Computed values

Compound; System; Functional; d(Hf–N) [Å]; z coordinate relative to the highest non-hydrogen atom of the slab without adsorbate [Å]
β-Si₃N₄(0001) (6.0 NH₂/nm², 6.0 NH/nm²); "Hf atom (in a molecule with no bond to the surface; bonded to 4 N) of intact adsorbed Hf(NEtMe)4, 0.67 nm⁻² coverage"; r²SCAN+rVV10; 2.05; 3.7